Calculated properties

1. Ba$_{3}$CaLa$_{2}$Cu$_{6}$O$_{13}$ (space group Cm): r2SCAN+U average partial charge on barium by Bader partitioning 1.55 e, average partial charge on calcium by Bader partitioning 1.60 e, average partial charge on lanthanum by Bader partitioning 2.12 e, average partial charge on copper by Bader partitioning 1.03 e, average partial charge on oxygen by Bader partitioning -1.28 e
2. MgNiIrZn (space group F$\bar{4}$3m): r2SCAN average partial charge on magnesium by Bader partitioning 1.60 e, average partial charge on nickel by Bader partitioning -0.33 e, average partial charge on iridium by Bader partitioning -1.59 e, average partial charge on zinc by Bader partitioning 0.32 e
3. MgAu$_{8}$Al$_{2}$ (space group C2/m): r2SCAN average partial charge on magnesium by Bader partitioning 1.65 e, average partial charge on gold by Bader partitioning -0.69 e, average partial charge on aluminum by Bader partitioning 1.93 e
4. Cr$_{2}$NiRh$_{2}$ (space group C2/m): r2SCAN average partial charge on chromium by Bader partitioning 0.79 e, average partial charge on nickel by Bader partitioning -0.21 e, average partial charge on rhodium by Bader partitioning -0.68 e